DFT results

Task: estimate the PBEsol result for the point defect F_Si in Si (silicon) (neutral charge state, 1 unpaired electron, off-site F, resembling a vacancy–interstitial pair) (remark: rough, as its spin state depends on the k-points).
Answer: shortest F–Si distance among the neighbors of F and of its initial site 1.66 Å, interatomic distance from F to each of its 2nd to 3rd nearest Si among the neighbours of F and of its original site 2.74 Å and fluorine–silicon separation for the 4th closest Si in the combined coordination environment of F and its unrelaxed site 2.84 Å